DFT results

GaRh₃O₆ [P2/m, No. 10] by r2SCAN -> density of states at the Fermi level 0.20 per eV per atom